DFT results

pseudomorphic Co on Rh(100)
functional: r²SCAN+rVV10
remark: this method missed its lab check on wetting
cohesive energy per atom of the first monolayer on the substrate, including film–substrate bonding, vs. free atoms (positive = bound): 4.98 eV
energy per atom to bury the first monolayer beneath the top substrate layer: -0.02 eV

coherent epitaxial Pt layer on a one-monolayer-thick WS2 sheet
functional: rev-vdW-DF2
remark: the same calculation in r2SCAN+rVV10 missed its lab check on wetting; the program warned about an electronic state
cohesive energy per atom of the first monolayer on the substrate, including film–substrate bonding, vs. free atoms (positive = bound): 3.98 eV

pseudomorphic Ni/Pd(110)
functional: rev-vdW-DF2
remark: the same calculation in r2SCAN+rVV10 missed its lab check on wetting; the program warned about an electronic state
cohesive energy per atom of the first monolayer on the substrate, including film–substrate bonding, vs. free atoms (positive = bound): 4.69 eV

pseudomorphic V/Mo(100)
functional: DFT-PBEsol
remark: the same calculation in r2SCAN+rVV10 missed its lab check on wetting; the program warned about an electronic state
cohesive energy per atom of the first monolayer on the substrate, including film–substrate bonding, vs. free atoms (positive = bound): 6.42 eV

pseudomorphic Pd/Pt(111)
functional: RPBE
remark: the same calculation in r2SCAN+rVV10 missed its lab check on wetting
cohesive energy per atom of the first monolayer on the substrate, including film–substrate bonding, vs. free atoms (positive = bound): 3.17 eV
energy per atom to bury the first monolayer beneath the top substrate layer: -0.04 eV

pseudomorphic Pd/TiN(111) with 1.0 ML of O substituting for the next N layer
functional: r²SCAN+rVV10
remark: this method missed its lab check on wetting; an idealized termination
cohesive energy per atom of the first monolayer on the substrate, including film–substrate bonding, vs. free atoms (positive = bound): 2.98 eV

nickel film strained to the in-plane lattice constant of bare, tungsten-terminated WC(0001)
functional: rev-vdW-DF2
remark: the same calculation in r2SCAN+rVV10 missed its lab check on wetting; the program warned about an electronic state
cohesive energy per atom of the first monolayer on the substrate, including film–substrate bonding, vs. free atoms (positive = bound): 5.20 eV

pseudomorphic Co/Ta(110)
functional: r²SCAN+rVV10
remark: this method missed its lab check on wetting
cohesive energy per atom of the first monolayer on the substrate, including film–substrate bonding, vs. free atoms (positive = bound): 4.86 eV
energy per atom to bury the first monolayer beneath the top substrate layer: 0.37 eV

pseudomorphic Pd on Cu(110)
functional: RPBE
remark: the same calculation in r2SCAN+rVV10 missed its lab check on wetting
cohesive energy per atom of the first monolayer on the substrate, including film–substrate bonding, vs. free atoms (positive = bound): 3.26 eV
energy per atom to bury the first monolayer beneath the top substrate layer: -0.07 eV

pseudomorphic Ni/W(100)
functional: rev-vdW-DF2
remark: the same calculation in r2SCAN+rVV10 missed its lab check on wetting; the program warned about an electronic state
cohesive energy per atom of the first monolayer on the substrate, including film–substrate bonding, vs. free atoms (positive = bound): 5.68 eV

pseudomorphic V/TiN(111) with 1.0 ML of O substituting for the next N layer
functional: rev-vdW-DF2
remark: the same calculation in r2SCAN+rVV10 missed its lab check on wetting; the program warned about an electronic state; an idealized termination
cohesive energy per atom of the first monolayer on the substrate, including film–substrate bonding, vs. free atoms (positive = bound): 4.01 eV

pseudomorphic Nb on Al(100)
functional: DFT-PBEsol
remark: the same calculation in r2SCAN+rVV10 missed its lab check on wetting; the program warned about an electronic state
cohesive energy per atom of the first monolayer on the substrate, including film–substrate bonding, vs. free atoms (positive = bound): 7.15 eV

pseudomorphic Co/Cu(110)
functional: r²SCAN+rVV10
remark: this method missed its lab check on wetting
cohesive energy per atom of the first monolayer on the substrate, including film–substrate bonding, vs. free atoms (positive = bound): 4.21 eV
energy per atom to bury the first monolayer beneath the top substrate layer: -0.19 eV

pseudomorphic Pt on bare θ-TaN(0001), ending in Ta
functional: DFT-PBEsol
remark: the same calculation in r2SCAN+rVV10 missed its lab check on wetting; the program warned about an electronic state
cohesive energy per atom of the first monolayer on the substrate, including film–substrate bonding, vs. free atoms (positive = bound): 7.86 eV

pseudomorphic Nb/Ti(0001)
functional: rev-vdW-DF2
remark: the same calculation in r2SCAN+rVV10 missed its lab check on wetting; the program warned about an electronic state; the slab's magnetism may be an artefact
cohesive energy per atom of the first monolayer on the substrate, including film–substrate bonding, vs. free atoms (positive = bound): 7.12 eV

coherent epitaxial Pd layer on a one-monolayer-thick WSe2 sheet
functional: r²SCAN+rVV10
remark: this method missed its lab check on wetting
cohesive energy per atom of the first monolayer on the substrate, including film–substrate bonding, vs. free atoms (positive = bound): 2.79 eV

pseudomorphic Nb on Ag(110)
functional: DFT-PBEsol
remark: the same calculation in r2SCAN+rVV10 missed its lab check on wetting; the program warned about an electronic state
cohesive energy per atom of the first monolayer on the substrate, including film–substrate bonding, vs. free atoms (positive = bound): 5.74 eV

pseudomorphic Co on monolayer h-BN
functional: r²SCAN+rVV10
remark: this method missed its lab check on wetting
cohesive energy per atom of the first monolayer on the substrate, including film–substrate bonding, vs. free atoms (positive = bound): 3.30 eV